When the (11-20) surface of Ga2NP in P3m1 (7.0 Å film) is calculated with PBEsol+D3(BJ) (remark: doubtful: it includes the strain energy of another functional's geometry), the surface energy is 0.8 J/m².
When intermetallic CuHf$_{2}$ in #12 is calculated with SevenNet-l3i5 (machine-learned potential) (remark: doubtful: it relaxed to a cell whose proportions differ from the given one's by over 8%), the formation energy is -0.1 eV per atom.